DFT results

Compound  System  Functional  Remark  Thermochemical threshold energy at 0 K [eV]
gas-phase dissociative electron attachment e⁻ + HfMeF3 → HfMeF2⁻ + F  -  B2GP-PLYP-D3(BJ)//ωB97X-D3(BJ)  not checked against measurements  6.19
gas-phase ion-pair formation e⁻ + YEtCl2 → YCl2⁻ + C2H5⁺ + e⁻  -  PBE0-D3(BJ)//ωB97X-D3(BJ)  not checked against measurements  9.51
gas-phase dissociative ionization e⁻ + Mo(NtBu)(NMe2) → Mo(NtBu)⁺ + NMe2 + 2 e⁻  -  r2SCAN-D4//ωB97X-D3(BJ)  not checked against measurements  9.33
gas-phase dissociative ionization e⁻ + Hf(NH2)(NMe2)2 → Hf(NMe2)2⁺ + NH2 + 2 e⁻  -  ωB97M-V//ωB97X-D3(BJ)  not checked against measurements  10.08
gas-phase electron-impact dissociative ionization e + CFBrI2 → CBrI2⁺ + F + 2e  -  CCSD(T)//ωB97X-D3(BJ)  -  11.81
process SiF2I2(g) + e⁻ → SiF2I(g) + I⁺(g) + 2e⁻  -  CCSD(T)//ωB97X-D3(BJ)  not checked against measurements  13.40
gas-phase dissociative ionization e⁻ + Hf(tBu)Cl3 → Hf(tBu)Cl2 + Cl⁺ + 2 e⁻  -  B2GP-PLYP-D3(BJ)//ωB97X-D3(BJ)  not checked against measurements  18.36
electron-induced dipolar dissociation of gaseous La(SH)2 into La(SH)⁺ and SH⁻  -  B2GP-PLYP-D3(BJ)//ωB97X-D3(BJ)  not checked against measurements  7.34
the gas-phase dissociative electron attachment e⁻ + SiHFBr → SiHBr⁻ + F  -  B2GP-PLYP-D3(BJ)//ωB97X-D3(BJ)  not checked against measurements  3.85
electron-impact ion-pair formation from gas-phase InF2(NH2) giving InF(NH2)⁺ and F⁻  -  ωB97M-V//ωB97X-D3(BJ)  not checked against measurements  9.04
gas-phase ion-pair formation e⁻ + FeCpH(CO) → FeCpH⁻ + CO⁺ + e⁻  -  PBE0-D3(BJ)//ωB97X-D3(BJ)  not checked against measurements  14.24
the gas-phase ion-pair formation e⁻ + MeCN → CMe⁻ + N⁺ + e⁻  parent molecule: acetonitrile  PBE0-D3(BJ)//ωB97X-D3(BJ)  not checked against measurements  23.29
dissociative electron attachment to gas-phase WO2H2 yielding H⁻ and WO2H  -  r2SCAN-D4//ωB97X-D3(BJ)  not checked against measurements  2.72
process CF3CF2CHF2(g) + e⁻ → CF3CF2CHF(g) + F⁺(g) + 2e⁻  parent molecule: 1,1,1,2,2,3,3-heptafluoropropane  B2GP-PLYP-D3(BJ)//ωB97X-D3(BJ)  this method's mean absolute error is over its lab check's limit  22.25
gas-phase ion-pair formation e⁻ + SiMe2(tBu) → SiMe(tBu)⁺ + CH3⁻ + e⁻  -  r2SCAN-D4//ωB97X-D3(BJ)  not checked against measurements  10.05
gas-phase dissociative ionization e⁻ + SiMe3(NiPr2) → SiMe2(NiPr2)⁺ + CH3 + 2 e⁻  -  r2SCAN-D4//ωB97X-D3(BJ)  not checked against measurements  8.80
gas-phase dissociative ionization e⁻ + OtBu → Me2CO + CH3⁺ + 2 e⁻  parent molecule: tert-butoxyl radical  ωB97M-V//ωB97X-D3(BJ)  not checked against measurements  9.85
the gas-phase dissociative ionization e⁻ + CH2CN → CH2C + N⁺ + 2 e⁻  parent molecule: cyanomethyl radical  CCSD(T)//ωB97X-D3(BJ)  not checked against measurements  20.79
gas-phase EI fragmentation pathway SnCl(NH2) + e⁻ → [SnCl]⁺ + NH2 + 2e⁻  -  CCSD(T)//ωB97X-D3(BJ)  not checked against measurements  10.44
gas-phase ion-pair formation e⁻ + GaH2(NHMe) → GaH(NHMe)⁺ + H⁻ + e⁻  -  B2GP-PLYP-D3(BJ)//ωB97X-D3(BJ)  not checked against measurements  9.51
dissociative electron attachment to gas-phase SnF(OH)2 yielding F⁻ and Sn(OH)2  -  r2SCAN-D4//ωB97X-D3(BJ)  not checked against measurements  -0.21
the gas-phase dissociative ionization e⁻ + BH2(CF3) → BH2⁺ + CF3 + 2 e⁻  -  r2SCAN-D4//ωB97X-D3(BJ)  not checked against measurements  12.62
gas-phase dissociative ionization e⁻ + BCl3(NMe3) → BCl3 + NMe3⁺ + 2 e⁻  -  PBE0-D3(BJ)//ωB97X-D3(BJ)  not checked against measurements  8.85
the gas-phase ion-pair formation e⁻ + TaOBr → TaBr⁺ + O⁻ + e⁻  -  r2SCAN-D4//ωB97X-D3(BJ)  not checked against measurements; a ground state's spin is unsure  13.99
gas-phase ion-pair formation e⁻ + SiH2(OEt) → SiH(OEt)⁺ + H⁻ + e⁻  -  r2SCAN-D4//ωB97X-D3(BJ)  not checked against measurements  9.89
polar dissociation of an isolated HfCl4(NH3) molecule to HfCl4⁻ and NH3⁺ by electron impact  -  B2GP-PLYP-D3(BJ)//ωB97X-D3(BJ)  not checked against measurements  9.98
dissociative electron attachment to gas-phase FeI2(CO)3 yielding I⁻ and FeI(CO)3  -  ωB97M-V//ωB97X-D3(BJ)  not checked against measurements; a ground state's spin is unsure  -1.31
the gas-phase dissociative ionization e⁻ + MoO2Br2 → MoOBr2⁺ + O + 2 e⁻  -  CCSD(T)//ωB97X-D3(BJ)  not checked against measurements; some of this molecule's thresholds have a large triples correction  15.10
gas-phase dissociative electron attachment e⁻ + Ir(allyl)(CO) → Ir(CO)⁻ + allyl  -  CCSD(T)//ωB97X-D3(BJ)  not checked against measurements  1.58
the gas-phase dissociative electron attachment e⁻ + Y(MeCp)3 → Y(MeCp)2 + MeCp⁻  -  ωB97M-V//ωB97X-D3(BJ)  not checked against measurements  2.50
the gas-phase dissociative ionization e⁻ + Mo(NtBu)Me2 → Mo(NtBu)Me + CH3⁺ + 2 e⁻  -  r2SCAN-D4//ωB97X-D3(BJ)  not checked against measurements  12.64
gas-phase dissociative ionization e⁻ + PEt2 → PEt + C2H5⁺ + 2 e⁻  -  ωB97M-V//ωB97X-D3(BJ)  not checked against measurements  10.84